Simulation summary

CH3CCCCH2* fragmentation step giving CH3CC* + CH2C* on a RhAl(110) slab with an Al/Rh mixed termination by rev-vdW-DF2 (remark: not checked against measurements) -> ΔE_rxn (species adsorbed separately) 0.27 eV
the reaction MoO2Br2* + Al* → MoO2Br* + AlBr* on Mo(110) by optB88-vdW//rev-vdW-DF2 (remark: this method puts whole depositions too far uphill) -> ΔE_rxn (species adsorbed separately) 0.25 eV
SiBr3CH3* → SiBr3* + CH3* on Si-terminated C54-TiSi2(111) by RPBE//rev-vdW-DF2 (remark: not checked against measurements) -> ΔE_rxn (species adsorbed separately) 0.12 eV
reaction star-C4* → CCC* + C* on Ru/Si-terminated CsCl-type RuSi(110), star-C4: three bare carbon atoms around a fourth by rev-vdW-DF2 (remark: not checked against measurements) -> ΔE_rxn (species adsorbed separately) -0.11 eV
amorphous SiO2 surface bearing 4.1 OH groups per nm², reaction [C4H9O3P]H* + MoOCl4 → [C4H9O3P]MoOCl3* + HCl at a full inhibitor layer of butylphosphonic acid (bound by BuPO3H2 + OH* → PC4H10O3* + H2O; 3.4 per nm²), less one molecule per cell,, 1.45 nm² surface unit cell by HSE06-D3(BJ)//r2SCAN+rVV10 (remark: not checked against measurements; a chelated product may be lower; one patch of a glass that a learned potential made; the slab has a lower form) -> reaction energy from the separated reactants to the separated products 0.72 eV
H-covered Si(110), reaction GaCl3(g) + H* → GaCl2* + HCl(g) (exchange with a surface group; the two bonds swap partners) at a surface Si atom, surface cell area 1.25 nm² by RPBE//r2SCAN+rVV10 (remark: not checked against measurements; other bonds change too) -> reaction energy from separated reactants to separated products 0.59 eV, energy of the adsorbed products relative to the separated reactants, before desorption 0.77 eV, energy cost of desorbing the gaseous product from the surface -0.18 eV
surface reaction W(CH3)2* + O* ⟶ W(CH2)(CH3)* + OH* on the W(110) slab by rev-vdW-DF2 (remark: this method puts whole depositions too far uphill) -> ΔE_rxn (species adsorbed separately) 1.09 eV
surface reaction of acac ligands with adsorbed HCOOH to adsorbed Hacac and HCOO on Ru(10-11), Hacac: acetylacetone (enol), acac: acetylacetonate by RPBE//rev-vdW-DF2 (remark: not checked against measurements) -> ΔE_rxn (species adsorbed separately) -0.60 eV
Ir(111) + 1.0 Cl nm⁻² (terrace), etch step *IrCl3 + *Cl → IrCl4(g) (the Ir is an adatom, and takes Cl from the terrace), surface unit cell of 1.02 nm² by RPBE//r2SCAN+rVV10 (remark: not checked against measurements) -> reaction energy to the adsorbed products, before desorption 0.25 eV
the reaction Al(CH3)Cl* → AlCl* + CH3* on Rh(111) by r2SCAN+rVV10//rev-vdW-DF2 (remark: this method puts whole depositions too far uphill; the slab's lower magnetic state isn't used) -> ΔE_rxn (species adsorbed separately) -0.21 eV
Mo(PF3)2* dissociation to Mo(PF3)* + PF3* on Si-terminated MoSi2(112) (tetragonal phase) by r2SCAN+rVV10//rev-vdW-DF2 (remark: this method puts whole depositions too far uphill) -> ΔE_rxn (species adsorbed separately) 1.39 eV
the reaction C2H5* → CH3* + CH2* on Si-terminated IrSi(011) (axes b < a < c) by rev-vdW-DF2 (remark: not checked against measurements) -> ΔE_rxn (species adsorbed separately) 0.10 eV
Cl atom transfer from adsorbed Al(CH3)2Cl2 to the Al-terminated Al3Ta(110) surface, leaving Al(CH3)2Cl* by r2SCAN+rVV10//rev-vdW-DF2 (remark: this method puts whole depositions too far uphill) -> ΔE_rxn (species adsorbed separately) -0.33 eV
bare TiN(100) slab, reaction HexSH → C6H13S* + H* (by S-H scission, with the H going to the surface's N; HexSH = hexanethiol), 1.16 nm² surface unit cell by optB88-vdW//r2SCAN+rVV10 (remark: not checked against measurements) -> reaction energy to the adsorbed products, relative to the separated reactants -1.31 eV
clean (111) facet of Cu, reaction [C2H5O]* + Hf(OtBu)4 → OtBu* + [C2H5O]Hf(OtBu)3 (Hf(OtBu)4 = tetrakis(tert-butoxo)hafnium) at a full inhibitor layer of ethanol (bound by EtOH → C2H5O* + ½ H2; 4.7 per nm²), 1.48 nm² surface unit cell by rev-vdW-DF2//r2SCAN+rVV10 (remark: not checked against measurements; a surface atom is drawn up, over an unknown barrier) -> reaction energy from the separated reactants to the separated products 1.20 eV
the reaction SiHN(CH3)2* → SiN(CH3)2* + H* on Co/Si-terminated CoSi(100) by RPBE//rev-vdW-DF2 (remark: not checked against measurements) -> ΔE_rxn (species adsorbed separately) 0.31 eV
a-Si:H (10% H, H12Si108 cell), reaction Si-H + H2O → Si-OH + H2 of one molecule with one Si-H bond, at one 1.5 Å bond picked for a low transition state, with the attacked Si bonded to H at 1.50, Si at 2.32, Si at 2.37 and Si at 2.38 Å, and the leaving H to 1 Si by r2SCAN on r2SCAN+rVV10 geometries (remark: the same calculation in r2SCAN+rVV10 missed its lab check on reaction energies; a learned potential made the glass; some cells of the glass have a lower form) -> ΔE_rxn (vs. free molecule + empty glass, by-product removed to the gas phase, negative = favourable) -0.57 eV
chlorinated (-111) surface of monoclinic HfO2, with 2.3 terminal and 6.9 bridging Cl per nm², etch step *HfCl3 + *O + HF(g) + H2O(g) → *HfCl3-F + *O-H + H2O(g) (HF splitting its H-F bond over HfCl3 and O, with H2O as the proton's relay), surface unit cell of 1.31 nm² by RPBE//r2SCAN+rVV10 (remark: not checked against measurements; includes the strain of a crowded layer) -> reaction energy from the separated reactants to the separated products 0.97 eV, best-site net reaction energy including product desorption, relative to the separated reactants 0.43 eV
dissociation step *CH2C(O)O → *CH2 + *CO2 on the (111) facet of Ni by r2SCAN+rVV10//rev-vdW-DF2 (remark: not checked against measurements) -> ΔE_rxn (species adsorbed separately) 0.60 eV
amorphous Si3N4 with 4.3 NH2 and 4.3 NH per nm², reaction NH2* + HexSH → C6H13S* + NH3 (HexSH = hexanethiol), 1.16 nm² cell by HSE06-D3(BJ)//r2SCAN+rVV10 (remark: not checked against measurements; its edge-sharing tetrahedra may be unusually reactive; one patch of a glass that a learned potential made; the gaseous product is hardly bound there; the slab has a lower form) -> reaction energy to the adsorbed products, relative to the separated reactants -0.29 eV
amorphous Al2O3 with 7.2 OH per nm², reaction O-H* + Mo(NtBu)2(NMe2)2 → O-Mo(NtBu)(NHtBu)(NMe2)2* (Mo(NtBu)2(NMe2)2 = bis(tert-butylimido)bis(dimethylamido)molybdenum), 2.22 nm² cell by rev-vdW-DF2//r2SCAN+rVV10 (remark: not checked against measurements; one patch of a glass that a learned potential made; the product is barely a minimum; the slab has a lower form) -> reaction energy to the adsorbed products, relative to the separated reactants -1.35 eV
amorphous HfSiO4, reaction Si-O + H2O → Si-OH + H-O of one molecule with one Si-O bond, at one 1.65 Å bond picked for a low transition state, with the attacked Si bonded to 4 O, and the leaving O to 1 Si and 2 Hf at angles of 102° and 127° to the bond by PBE0-D3(BJ) on r2SCAN+rVV10 geometries (remark: the same calculation in r2SCAN+rVV10 missed its lab check on reaction energies; a learned potential made the glass; other bonds change too; the search is unsure in glasses with a metal; the attacked bond doesn't fully break) -> Δ_rE relative to the infinitely separated molecule and glass, negative if exoergic -0.68 eV
CHOH* → HCO* + H* on Co/Si-terminated CoSi2(110) by RPBE//rev-vdW-DF2 (remark: not checked against measurements) -> ΔE_rxn (species adsorbed separately) -0.22 eV
Al(CH3)Br* → Al(CH3)* + Br* on Al/Sc-terminated Al3Sc(111) by optB88-vdW//rev-vdW-DF2 (remark: this method puts whole depositions too far uphill) -> ΔE_rxn (species adsorbed separately) -0.03 eV